Computed values

r2SCAN ΔSCF on r2SCAN+rVV10 geometries run on clean (110)-oriented RuAl surface, surface Ru atom (bonded to 6 Al and 4 Ru, and to N of the adsorbate; 0.3 Å above the adsorbate-free surface's top heavy atom; one of 2 alike) beside intact adsorbed Ti(NMe2)4, coverage 1.00 per nm² (remark: its lab check passed, but had no case like this) finished: binding energy offset of the ruthenium 3d5/2 photoemission peak from the substrate's own peak = 0.34 eV, Ru 3d5/2 initial-state shift vs. the substrate line = 0.41 eV, final-state relaxation term in BE(Ru 3d5/2) − BE(substrate Ru 3d5/2) = -0.07 eV